First-principles data

- monoclinic Cd2Hg2MgS2Te3 (No. 8): HSE03 (remark: doubtful: it includes the strain energy of another functional's geometry) Cd3Hg2S2Te3–Mg3Hg2S2Te3 mixing energy (Cm endmembers as reference) -21.95 meV per atom